DFT results

| compound | system | functional | remark | closest Cl–Mo contact distance to the surface [angstrom] | longest adsorbate–surface Cl–Mo bond [angstrom] | vertical position with respect to the top non-H surface atom prior to adsorption [angstrom] |
|---|---|---|---|---|---|---|
| Mo(110)-(2×1) with 0.5 ML of O in threefold hollow sites | Cl atom (bonded to 3 Mo of the surface) of reacted MoOCl4 (split into Cl3MoO (on Mo and O) and Cl (on Mo)), areal coverage of 0.89 per square nanometer | r2SCAN+rVV10 | other products may be lower | 2.47 | 2.63 | 0.9 |